Relaxed structures from a DFT study of interstitial H near the interface of orthorhombic HfO2(100) on amorphous Al2O3

They can include metastable forms and reference structures, such as a clean host or a free molecule. Learned potentials proposed many of the starting structures, and made any amorphous part.

A periodic cell (Al54HHf50O181, charge -1), relaxed in r2SCAN:
286
Lattice="11.2608 0 0 0.0512 11.2991 0 0 0 24.4026" pbc="T T T"
O 7.099 3.947 0.003
O 6.176 1.594 0.077
O 3.617 8.156 0.115
O 7.479 8.688 0.129
O 4.502 10.74 0.098
O 1.386 3.41 0.154
O 4.678 4.471 0.231
O 8.59 6.105 0.159
O 10.06 10.051 0.375
O 8.993 2.184 0.531
O 11.093 6.464 0.531
O 1.831 10.958 0.537
Hf 6.415 11.064 0.939
Hf 1.909 1.671 1.123
Hf 8.831 4.237 1.135
Hf 4.136 6.373 1.056
Hf 11.071 8.334 1.224
Hf 1.075 5.069 1.417
Hf 5.527 3.032 1.455
Hf 7.529 7.195 1.506
Hf 3.263 9.7 1.467
Hf 9.857 0.62 1.553
O 3.775 1.803 1.811
O 8.16 10.896 1.969
O 10.606 4.034 2.074
O 1.559 8.546 2.068
O 5.915 6.135 2.218
O 9.435 7.899 2.403
O 0.449 1.141 2.488
O 7.309 3.4 2.537
O 2.817 5.621 2.519
O 5.111 10.172 2.46
O 6.061 1.203 2.676
O 3.877 7.958 2.719
O 1.644 3.38 2.757
O 8.35 5.644 2.78
O 10.575 10.212 2.838
O 0.414 6.352 3.127
O 7.106 8.498 3.126
O 2.676 10.869 3.146
O 9.39 1.742 3.236
O 4.893 3.912 3.232
Hf 4.356 0.633 3.715
Hf 8.802 9.618 3.696
Hf 11.126 2.882 3.767
Hf 2.135 7.397 3.782
Hf 6.592 5.105 3.852
Hf 7.545 1.825 4.07
Hf 3.077 4.065 4.109
Hf 9.863 6.332 4.07
Hf 5.33 8.616 4.091
Hf 0.829 10.849 4.102
O 3.172 1.996 4.616
O 0.959 8.805 4.647
O 7.7 11.052 4.619
O 9.966 4.298 4.654
O 5.44 6.564 4.693
O 0.161 1.285 5.116
O 2.418 5.81 5.121
O 9.194 8.074 5.071
O 4.686 10.359 5.107
O 6.922 3.525 5.173
O 5.787 1.292 5.341
O 1.311 3.535 5.372
O 8.071 5.804 5.362
O 3.559 8.085 5.36
O 10.333 10.328 5.403
O 8.795 2.009 5.837
O 11.075 6.534 5.819
O 6.593 8.813 5.817
O 2.083 11.037 5.841
O 4.323 4.267 5.851
Hf 1.952 1.783 6.391
Hf 8.719 4.065 6.403
Hf 4.229 6.332 6.401
Hf 10.966 8.592 6.385
Hf 6.498 10.859 6.38
Hf 9.948 0.606 6.72
Hf 5.493 2.854 6.745
Hf 0.973 5.115 6.719
Hf 7.741 7.382 6.717
Hf 3.26 9.651 6.736
O 3.781 1.681 7.281
O 10.547 3.938 7.272
O 6.063 6.21 7.255
O 1.535 8.517 7.278
O 8.298 10.745 7.291
O 0.48 1.095 7.712
O 2.752 5.626 7.704
O 9.512 7.909 7.744
O 7.267 3.39 7.76
O 5.061 10.15 7.775
O 6.153 1.128 8
O 1.628 3.354 8.004
O 8.429 5.634 7.971
O 3.898 7.904 7.973
O 10.633 10.141 7.995
O 9.387 1.723 8.496
O 4.921 3.932 8.491
O 0.398 6.232 8.452
O 7.169 8.454 8.461
O 2.706 10.734 8.497
Hf 4.401 0.559 9.024
Hf 11.076 2.849 9.03
Hf 6.639 5.109 9.031
Hf 2.123 7.349 8.983
Hf 8.848 9.661 9.059
Hf 3.108 3.977 9.34
Hf 0.835 10.766 9.289
Hf 7.593 1.834 9.44
Hf 9.848 6.324 9.363
Hf 5.381 8.521 9.39
O 5.356 6.476 9.814
O 3.213 1.931 9.915
O 10.011 4.309 9.947
O 0.944 8.748 9.898
O 7.694 11.088 9.948
O 2.428 5.709 10.226
O 0.19 1.19 10.27
O 6.996 3.564 10.364
O 9.265 8.077 10.398
O 4.717 10.287 10.479
O 1.343 3.442 10.64
O 8.037 5.845 10.559
O 3.511 8.01 10.631
O 10.278 10.371 10.596
O 5.726 1.31 10.657
O 6.719 8.834 11.001
O 8.811 1.98 11.224
O 4.312 4.218 11.191
O 11.087 6.585 11.164
O 2.082 10.863 11.171
Hf 1.857 1.544 11.486
Hf 4.101 6.246 11.61
Hf 11.016 8.704 11.621
Hf 6.492 10.8 11.67
Hf 8.588 4.098 11.782
Hf 0.877 5.045 11.805
Hf 7.85 7.384 11.946
Hf 3.374 9.493 12.084
Hf 9.961 0.591 12.22
Hf 5.265 2.695 12.174
O 5.879 6.79 12.33
O 10.576 4.016 12.46
O 3.365 1.935 12.74
O 2.4 5.861 12.746
O 8.375 10.589 12.662
O 1.496 8.479 12.756
O 0.426 1.608 12.911
O 6.927 3.371 12.971
O 8.275 5.748 13.127
O 9.646 8.055 13.1
O 5.186 9.743 13.149
O 11.064 10.28 13.092
O 6.038 0.878 13.155
O 3.793 7.685 13.402
H 8.988 3.816 13.598
O 7.354 8.218 13.836
Al 10.871 2.951 13.89
O 1.352 3.826 13.95
Al 5.594 7.776 13.868
O 2.853 10.416 13.861
O 9.439 1.712 13.973
Al 2.101 7.126 14.028
O 4.361 3.775 14.097
Al 8.63 9.468 14.06
Al 2.859 2.854 14.175
Al 1.192 9.878 14.168
Al 7.98 2.795 14.302
O 0.311 6.346 14.438
Al 10.126 7.316 14.706
Al 6.394 0.373 14.791
Al 7.618 5.728 14.767
O 5.872 6.085 14.784
Al 4.209 9.95 14.961
Al 4.444 5.134 15.164
O 7.747 10.523 15.235
O 1.579 8.399 15.264
O 7.009 1.842 15.429
Al 0.93 4.929 15.377
O 2.743 5.809 15.364
O 9.985 9.012 15.384
O 10.684 3.881 15.54
O 5.231 8.515 15.464
O 2.417 2.049 15.571
O 7.889 4.155 15.56
O 0.761 10.939 15.609
O 8.894 6.569 15.742
O 5.016 0.014 15.776
Al 1.667 0.872 16.497
O 3.216 9.948 16.48
Al 10.957 9.932 16.561
Al 9.286 4.024 16.652
O 4.431 4.848 16.922
Al 2.21 8.635 16.913
Al 8.165 10.293 16.928
Al 6.082 8.128 16.962
Al 7.282 2.021 17.13
O 1.139 5.205 17.201
O 9.03 2.357 17.272
O 7.817 8.619 17.309
Al 2.907 5.653 17.414
O 6.618 6.448 17.404
O 9.77 10.879 17.429
Al 4.337 10.983 17.457
O 7.258 0.328 17.728
O 0.476 1.401 17.724
Al 8.52 6.886 17.653
O 3.084 7.375 17.737
O 0.724 9.165 17.791
O 2.783 0.633 17.869
Al 5.923 4.836 17.873
O 5.314 9.401 17.888
O 6.388 3.17 17.988
O 8.938 5.089 18.014
Al 10.07 1.23 18.16
O 10.289 7.158 18.234
Al 0.208 5.847 18.575
O 5.029 0.272 19.011
Al 1.635 1.107 19.159
O 3.091 5.35 19.257
Al 0.046 8.335 19.282
Al 6.87 0.117 19.445
O 1.208 6.994 19.469
O 5.823 4.965 19.639
Al 4.969 9.242 19.578
O 10.137 2.105 19.75
O 1.65 2.86 19.718
O 7.942 6.825 19.712
Al 3.047 7.238 19.716
O 10.801 4.743 19.777
O 4.959 7.497 19.843
O 3.192 9.203 19.811
Al 8.991 5.141 19.949
O 8.707 0.173 20.037
O 0.526 11.164 19.961
O 9.788 8.893 20.123
Al 3.028 3.894 20.204
O 4.414 2.84 20.269
O 8.078 3.697 20.305
Al 6.268 6.476 20.317
O 6.409 9.977 20.335
Al 4.426 1.094 20.435
O 6.753 1.624 20.374
Al 0.062 3.201 20.393
Al 6.23 3.379 20.378
O 2.739 0.585 20.525
Al 8.546 1.972 20.626
Al 10.204 10.579 20.647
Al 2.044 10.232 20.736
O 0.823 8.925 20.965
Al 8.866 7.694 21.128
O 9.267 5.989 21.563
O 3.027 7.163 21.788
O 2.511 4.29 21.911
O 4.992 0.316 21.957
O 7.718 8.711 22.042
O 0.203 2.751 22.1
O 6.385 6.264 22.055
Al 6.321 10.273 22.085
O 6.145 3.535 22.221
O 8.681 2.07 22.401
O 0.466 6.329 22.432
Al 0.285 8.088 22.396
O 2.768 10.083 22.413
O 10.267 10.561 22.4
O 5.276 8.886 22.542
Al 2.131 5.89 22.63
Al 3.577 8.535 22.791
Al 1.782 2.979 22.889
O 9.835 7.98 22.891
Al 3.643 0.155 23.105
Al 6.559 7.774 23.105
Al 7.182 2.498 23.301
Al 10.018 5.995 23.285
O 2.733 1.615 23.396
Al 10.136 2.468 23.416
Al 6.015 4.979 23.37
Al 8.825 9.572 23.397
O 7.415 10.859 23.382
O 10.005 4.223 23.767
O 0.832 8.909 23.822
Al 0.282 10.656 23.796
O 11.134 1.11 24.213
O 5.889 6.67 24.314
O 2.427 5.831 24.357

A periodic cell (Al54HHf50O181, charge -1), relaxed in r2SCAN:
286
Lattice="11.2608 0 0 0.0512 11.2991 0 0 0 24.4026" pbc="T T T"
O 7.092 3.951 0.028
O 6.173 1.591 0.087
O 1.381 3.41 0.147
O 3.611 8.158 0.116
O 7.482 8.688 0.129
O 4.495 10.743 0.101
O 4.672 4.473 0.231
O 8.586 6.103 0.15
O 10.057 10.053 0.376
O 8.966 2.179 0.515
O 11.086 6.457 0.53
O 1.823 10.96 0.538
Hf 6.409 11.062 0.939
Hf 1.901 1.673 1.12
Hf 8.83 4.239 1.133
Hf 4.13 6.375 1.054
Hf 11.063 8.33 1.217
Hf 1.072 5.067 1.413
Hf 5.521 3.033 1.455
Hf 7.522 7.192 1.499
Hf 3.253 9.7 1.463
Hf 9.849 0.621 1.55
O 3.766 1.801 1.81
O 8.153 10.897 1.969
O 10.605 4.021 2.066
O 1.548 8.549 2.066
O 5.908 6.132 2.214
O 9.43 7.899 2.402
O 0.443 1.14 2.488
O 7.304 3.398 2.54
O 2.811 5.62 2.518
O 5.101 10.17 2.46
O 6.052 1.201 2.676
O 3.866 7.957 2.713
O 1.638 3.377 2.754
O 8.348 5.641 2.766
O 10.562 10.219 2.837
O 0.407 6.35 3.12
O 7.096 8.496 3.118
O 2.667 10.867 3.146
O 9.383 1.745 3.227
O 4.883 3.909 3.229
Hf 4.345 0.634 3.71
Hf 8.79 9.622 3.687
Hf 11.12 2.881 3.763
Hf 6.584 5.106 3.843
Hf 2.125 7.398 3.773
Hf 7.536 1.827 4.065
Hf 3.069 4.066 4.104
Hf 9.855 6.34 4.059
Hf 5.319 8.618 4.081
Hf 0.82 10.85 4.096
O 3.165 1.996 4.616
O 9.964 4.303 4.647
O 0.947 8.806 4.639
O 7.69 11.052 4.616
O 5.421 6.567 4.679
O 0.151 1.285 5.113
O 2.406 5.812 5.114
O 9.183 8.077 5.065
O 4.673 10.362 5.106
O 6.91 3.525 5.163
O 5.777 1.291 5.337
O 8.057 5.808 5.331
O 1.306 3.534 5.373
O 3.543 8.092 5.35
O 10.325 10.327 5.401
O 8.789 2.009 5.823
O 4.31 4.272 5.841
O 11.066 6.539 5.811
O 6.58 8.818 5.803
O 2.07 11.04 5.841
Hf 1.942 1.782 6.388
Hf 8.713 4.069 6.382
Hf 4.206 6.34 6.385
Hf 10.965 8.597 6.379
Hf 6.482 10.859 6.371
Hf 9.941 0.607 6.711
Hf 5.471 2.854 6.73
Hf 0.964 5.118 6.713
Hf 7.741 7.388 6.686
Hf 3.253 9.655 6.732
O 6.054 6.215 7.22
O 3.764 1.676 7.28
O 10.541 3.937 7.272
O 1.528 8.533 7.275
O 8.28 10.757 7.287
O 0.471 1.1 7.712
O 7.247 3.392 7.732
O 2.742 5.633 7.694
O 9.502 7.918 7.725
O 5.05 10.155 7.779
O 8.439 5.631 7.905
O 6.125 1.13 7.996
O 1.617 3.363 8.023
O 3.893 7.91 7.96
O 10.613 10.15 8
O 0.399 6.245 8.432
O 7.154 8.449 8.435
O 9.378 1.737 8.468
O 4.891 3.94 8.473
O 2.697 10.737 8.499
Hf 4.379 0.563 9.031
Hf 11.074 2.839 9.022
Hf 6.609 5.136 8.961
Hf 2.12 7.35 8.983
Hf 8.819 9.666 9.057
Hf 9.847 6.361 9.313
Hf 0.828 10.755 9.29
Hf 7.577 1.824 9.395
Hf 3.097 3.989 9.358
Hf 5.37 8.526 9.385
O 5.331 6.482 9.786
O 3.179 1.941 9.912
O 0.922 8.745 9.889
O 7.676 11.105 9.938
O 10.021 4.324 9.953
O 2.419 5.712 10.218
O 0.192 1.186 10.271
O 6.961 3.571 10.306
O 8.028 5.88 10.405
O 9.276 8.082 10.356
O 4.718 10.291 10.486
O 3.49 8.026 10.621
O 10.256 10.385 10.606
O 5.711 1.325 10.674
O 1.292 3.459 10.696
O 6.763 8.867 10.96
O 8.839 1.987 11.131
O 4.329 4.223 11.208
O 11.059 6.572 11.165
O 2.087 10.866 11.177
Hf 1.86 1.543 11.497
Hf 8.551 4.131 11.575
Hf 4.058 6.257 11.608
Hf 11.006 8.709 11.635
Hf 6.484 10.812 11.679
Hf 0.776 5.021 11.887
Hf 7.826 7.377 11.893
Hf 3.383 9.492 12.101
Hf 9.957 0.608 12.169
Hf 5.312 2.714 12.194
O 5.811 6.903 12.276
O 10.354 4.096 12.636
O 3.382 1.968 12.722
O 2.341 5.895 12.716
O 8.37 10.637 12.687
O 7.915 5.576 12.845
O 1.49 8.509 12.761
O 0.393 1.645 12.899
O 7.111 3.232 12.901
O 9.613 8.069 13.031
O 5.213 9.729 13.148
O 11.059 10.317 13.086
O 6.011 0.877 13.181
O 3.781 7.684 13.424
O 7.394 8.136 13.841
O 9.412 1.925 13.927
Al 10.917 2.975 13.939
O 1.354 3.864 13.891
Al 5.606 7.752 13.887
O 2.867 10.435 13.865
Al 8.665 9.433 14.047
O 4.431 3.77 14.095
H 9.498 5.84 14.069
Al 2.108 7.135 14.055
Al 2.887 2.897 14.15
Al 1.195 9.881 14.164
Al 7.921 2.74 14.353
O 0.427 6.405 14.533
Al 7.816 5.82 14.65
Al 10.069 7.167 14.73
Al 6.388 0.336 14.802
O 5.969 6.076 14.778
Al 4.191 9.933 14.992
Al 4.541 5.134 15.179
O 7.76 10.498 15.234
O 1.655 8.441 15.27
O 10.012 8.968 15.341
O 8.074 4.175 15.367
Al 0.991 4.949 15.406
O 2.812 5.771 15.361
O 6.967 1.826 15.467
O 2.361 2.086 15.517
O 5.239 8.512 15.476
O 10.775 3.876 15.593
O 0.758 10.943 15.605
O 5.067 11.296 15.788
O 8.793 6.684 15.963
Al 1.684 0.88 16.477
Al 10.962 9.893 16.534
O 3.206 9.977 16.514
Al 9.318 4.055 16.638
O 4.465 4.829 16.933
Al 2.224 8.638 16.935
Al 8.179 10.289 16.939
Al 6.08 8.142 16.994
Al 7.3 2.009 17.162
O 9.047 2.363 17.218
O 1.187 5.219 17.227
Al 2.951 5.651 17.415
O 7.787 8.667 17.414
O 9.792 10.88 17.403
O 6.55 6.49 17.516
Al 4.346 10.998 17.474
O 7.288 0.329 17.747
O 0.502 1.409 17.711
Al 8.479 6.9 17.745
O 3.107 7.375 17.745
O 2.815 0.693 17.848
O 0.711 9.133 17.788
Al 5.931 4.856 17.917
O 5.284 9.41 17.905
O 6.432 3.207 17.951
O 8.893 5.055 18.037
Al 10.095 1.242 18.106
O 10.285 7.111 18.327
Al 0.249 5.837 18.607
O 5.051 0.302 19.004
Al 1.656 1.108 19.147
O 3.118 5.345 19.263
Al 0.049 8.318 19.3
Al 6.879 0.106 19.458
O 1.236 6.993 19.497
Al 4.963 9.229 19.591
O 10.128 2.081 19.718
O 1.66 2.853 19.724
O 5.832 4.947 19.683
O 7.943 6.83 19.729
Al 3.06 7.231 19.728
O 10.815 4.715 19.776
O 3.188 9.201 19.816
Al 9.007 5.125 19.948
O 4.954 7.493 19.88
O 0.54 11.168 19.958
O 8.691 0.15 20.085
O 9.794 8.898 20.135
Al 3.037 3.891 20.211
O 4.425 2.844 20.297
O 8.093 3.688 20.339
Al 6.271 6.473 20.327
O 6.391 9.975 20.344
Al 4.443 1.098 20.437
O 6.756 1.627 20.371
Al 0.06 3.168 20.38
Al 6.244 3.379 20.435
O 2.758 0.577 20.51
Al 8.549 1.954 20.629
Al 2.045 10.235 20.738
Al 10.213 10.58 20.65
O 0.824 8.93 20.974
Al 8.873 7.695 21.131
O 9.282 5.989 21.559
O 3.03 7.162 21.799
O 2.508 4.29 21.913
O 4.999 0.321 21.964
O 7.72 8.714 22.043
O 0.2 2.733 22.091
O 6.397 6.259 22.067
Al 6.323 10.274 22.091
O 6.163 3.522 22.257
O 8.69 2.055 22.403
O 0.467 6.332 22.436
Al 0.286 8.09 22.401
O 2.769 10.087 22.415
O 10.28 10.564 22.405
Al 2.13 5.89 22.632
O 5.278 8.889 22.553
Al 3.579 8.538 22.792
Al 1.778 2.976 22.882
O 9.836 7.981 22.898
Al 3.645 0.158 23.102
Al 6.563 7.774 23.106
Al 7.215 2.49 23.339
Al 10.019 5.992 23.28
O 2.727 1.612 23.394
Al 10.138 2.464 23.41
Al 6.019 4.979 23.381
Al 8.826 9.574 23.396
O 7.416 10.861 23.39
O 10.002 4.218 23.764
O 0.833 8.909 23.827
Al 0.282 10.658 23.799
O 11.129 1.114 24.223
O 5.886 6.676 24.319
O 2.422 5.831 24.36

A periodic cell (Al54HHf50O181, charge -1), relaxed in r2SCAN:
286
Lattice="11.2608 0 0 0.0512 11.2991 0 0 0 24.4026" pbc="T T T"
O 7.084 3.965 0.045
O 6.167 1.597 0.093
O 3.608 8.165 0.109
O 7.468 8.697 0.127
O 4.495 10.74 0.096
O 1.387 3.421 0.17
O 4.661 4.477 0.229
O 8.581 6.115 0.164
O 10.046 10.067 0.364
O 8.934 2.186 0.489
O 11.081 6.477 0.531
O 1.821 10.972 0.535
Hf 6.399 11.071 0.957
Hf 1.893 1.678 1.138
Hf 8.818 4.254 1.148
Hf 4.123 6.381 1.057
Hf 11.056 8.354 1.227
Hf 1.058 5.08 1.426
Hf 5.512 3.04 1.462
Hf 7.513 7.205 1.511
Hf 3.251 9.703 1.468
Hf 9.835 0.631 1.551
O 3.758 1.809 1.819
O 8.15 10.897 1.963
O 10.591 4.025 2.073
O 1.548 8.546 2.063
O 5.9 6.138 2.217
O 9.422 7.907 2.4
O 0.429 1.146 2.489
O 7.294 3.403 2.548
O 2.802 5.622 2.517
O 5.094 10.176 2.46
O 6.044 1.204 2.672
O 3.865 7.958 2.713
O 1.617 3.386 2.772
O 8.334 5.652 2.784
O 10.566 10.216 2.813
O 0.396 6.347 3.129
O 7.091 8.502 3.127
O 2.662 10.874 3.14
O 9.368 1.748 3.223
O 4.87 3.917 3.233
Hf 4.336 0.646 3.72
Hf 8.801 9.613 3.699
Hf 11.101 2.883 3.777
Hf 2.127 7.389 3.783
Hf 6.57 5.109 3.855
Hf 7.522 1.831 4.075
Hf 3.054 4.066 4.117
Hf 9.85 6.326 4.084
Hf 5.315 8.613 4.094
Hf 0.822 10.842 4.091
O 3.143 2.003 4.623
O 0.952 8.797 4.633
O 7.687 11.055 4.605
O 9.926 4.289 4.661
O 5.413 6.558 4.692
O 0.134 1.272 5.105
O 2.389 5.807 5.122
O 9.171 8.06 5.072
O 4.667 10.361 5.102
O 6.887 3.529 5.172
O 5.758 1.297 5.317
O 1.271 3.532 5.395
O 8.039 5.808 5.377
O 3.547 8.084 5.356
O 10.323 10.283 5.357
O 8.766 2.011 5.838
O 4.291 4.277 5.845
O 11.052 6.514 5.822
O 6.555 8.794 5.822
O 2.058 11.043 5.841
Hf 1.912 1.792 6.419
Hf 8.655 4.076 6.405
Hf 4.207 6.335 6.407
Hf 10.973 8.568 6.385
Hf 6.47 10.858 6.368
Hf 9.927 0.553 6.654
Hf 5.432 2.852 6.739
Hf 7.726 7.39 6.735
Hf 3.243 9.658 6.731
Hf 0.958 5.102 6.76
O 1.551 8.508 7.244
O 8.283 10.645 7.211
O 3.745 1.682 7.276
O 10.46 3.946 7.311
O 6.048 6.197 7.267
O 0.436 1.101 7.707
O 7.195 3.397 7.744
O 2.724 5.643 7.691
O 9.508 7.908 7.74
O 5.046 10.149 7.773
O 6.129 1.122 7.948
O 8.422 5.645 8.023
O 3.911 7.904 7.981
O 10.659 10.126 7.962
O 1.547 3.382 8.057
O 9.331 1.439 8.436
O 0.39 6.31 8.43
O 4.859 3.95 8.491
O 7.165 8.451 8.48
O 2.691 10.735 8.49
Hf 4.399 0.558 9.022
Hf 10.785 2.776 8.99
Hf 6.597 5.086 9.024
Hf 2.127 7.375 8.987
Hf 8.848 9.692 9.018
Hf 0.824 10.824 9.285
Hf 7.581 1.856 9.39
Hf 3.031 3.971 9.376
Hf 9.887 6.394 9.375
Hf 5.377 8.538 9.391
O 3.172 1.904 9.878
O 5.405 6.505 9.852
O 0.938 8.789 9.869
O 7.639 11.037 9.903
O 10.466 4.467 10.181
O 2.443 5.753 10.199
O 0.185 1.261 10.31
O 9.233 8.104 10.369
O 6.75 3.535 10.454
O 4.735 10.292 10.479
O 8.114 5.765 10.614
O 3.529 8.04 10.639
O 10.281 10.412 10.585
O 5.705 1.304 10.653
O 1.524 3.485 10.894
O 6.703 8.818 11.073
O 8.712 1.797 11.237
O 4.302 4.252 11.229
O 11.087 6.686 11.216
O 2.085 10.867 11.166
Hf 8.694 3.866 11.271
Hf 1.922 1.573 11.517
Hf 4.078 6.25 11.607
Hf 11.043 8.742 11.612
Hf 6.522 10.854 11.664
Hf 0.73 5.021 11.876
Hf 7.829 7.393 11.923
Hf 5.449 2.82 12.117
Hf 3.401 9.544 12.073
Hf 10.012 0.575 12.198
O 5.948 6.657 12.391
O 3.47 1.96 12.707
O 10.284 4.131 12.74
O 2.323 5.926 12.683
O 8.393 10.625 12.67
O 1.519 8.523 12.755
O 0.42 1.654 12.922
O 7.204 3.553 12.931
O 9.611 8.161 13.025
O 6.207 1.024 13.139
O 11.086 10.316 13.101
O 5.204 9.882 13.177
H 9.32 5.187 13.304
O 3.849 7.679 13.378
O 8.67 5.931 13.504
O 7.362 8.188 13.835
O 1.346 3.881 13.899
Al 5.625 7.693 13.903
O 2.861 10.427 13.866
O 9.422 1.915 13.951
Al 10.939 2.943 13.974
Al 2.094 7.151 13.989
Al 8.63 9.483 14.039
Al 2.895 2.88 14.117
O 4.407 3.799 14.109
Al 1.209 9.875 14.168
Al 7.923 2.758 14.306
O 0.251 6.356 14.42
Al 9.973 7.239 14.61
Al 6.383 0.38 14.763
O 5.906 6.045 14.853
Al 7.638 5.737 14.978
Al 4.226 9.955 14.952
Al 4.43 5.136 15.193
O 7.732 10.526 15.221
O 2.733 5.82 15.333
O 1.607 8.393 15.253
O 9.955 8.975 15.339
Al 0.947 4.978 15.378
O 6.974 1.855 15.451
O 2.315 2.069 15.477
O 8.087 4.112 15.484
O 5.246 8.501 15.463
O 10.774 3.851 15.616
O 0.747 10.92 15.607
O 5.01 0.033 15.761
O 8.875 6.621 15.902
Al 1.625 0.896 16.472
Al 10.937 9.879 16.525
O 3.226 9.952 16.476
Al 9.369 3.948 16.723
O 4.396 4.853 16.947
Al 2.218 8.638 16.904
Al 8.152 10.274 16.915
Al 6.067 8.128 16.99
Al 7.29 2.005 17.145
O 1.147 5.256 17.214
O 9.036 2.3 17.327
O 6.601 6.43 17.427
O 7.787 8.623 17.357
O 9.762 10.829 17.404
Al 4.33 11.007 17.443
Al 2.898 5.675 17.455
O 7.235 0.31 17.706
O 0.44 1.381 17.731
Al 8.525 6.893 17.727
O 3.107 7.394 17.744
O 2.784 0.688 17.821
O 0.718 9.144 17.772
O 6.402 3.204 17.924
Al 5.881 4.839 17.915
O 5.3 9.42 17.892
O 8.977 5.061 18.041
Al 10.044 1.14 18.257
O 10.281 7.161 18.311
Al 0.219 5.87 18.603
O 5.023 0.297 19.004
Al 1.632 1.127 19.13
O 3.104 5.37 19.282
Al 0.05 8.353 19.291
Al 6.868 0.137 19.421
O 1.23 7.023 19.479
Al 4.982 9.259 19.584
O 1.676 2.88 19.708
O 5.814 4.951 19.678
O 7.945 6.823 19.714
Al 3.059 7.263 19.737
O 10.174 2.154 19.779
O 10.836 4.773 19.818
O 4.979 7.511 19.846
O 3.206 9.217 19.827
O 8.784 0.225 19.909
O 0.522 11.171 19.936
Al 9.019 5.145 19.967
O 9.782 8.914 20.136
Al 3.049 3.907 20.221
O 4.432 2.847 20.305
O 8.079 3.723 20.325
Al 6.272 6.473 20.332
O 6.429 10.008 20.333
Al 4.411 1.099 20.433
O 6.792 1.634 20.357
Al 0.103 3.228 20.415
O 2.728 0.596 20.497
Al 6.245 3.384 20.457
Al 8.576 2.01 20.616
Al 10.217 10.588 20.646
Al 2.044 10.249 20.734
O 0.817 8.951 20.971
Al 8.869 7.707 21.138
O 9.265 6.004 21.576
O 3.027 7.182 21.788
O 4.982 0.324 21.948
O 2.523 4.311 21.92
O 7.706 8.714 22.04
O 0.233 2.774 22.118
O 6.381 6.26 22.067
Al 6.313 10.289 22.086
O 6.187 3.515 22.271
O 8.709 2.07 22.387
O 0.464 6.349 22.433
Al 0.279 8.105 22.401
O 2.762 10.107 22.412
O 10.257 10.592 22.393
O 5.27 8.897 22.53
Al 2.128 5.912 22.633
Al 3.571 8.558 22.791
Al 1.805 3.005 22.911
O 9.829 8.001 22.892
Al 3.643 0.17 23.113
Al 6.549 7.781 23.107
Al 10.015 6.009 23.299
O 2.741 1.631 23.403
Al 7.256 2.488 23.378
Al 10.15 2.484 23.408
Al 6.013 4.977 23.39
Al 8.809 9.585 23.4
O 7.411 10.874 23.376
O 9.998 4.233 23.775
O 0.824 8.929 23.822
Al 0.272 10.676 23.797
O 11.121 1.13 24.226
O 5.877 6.681 24.318
O 2.412 5.844 24.36
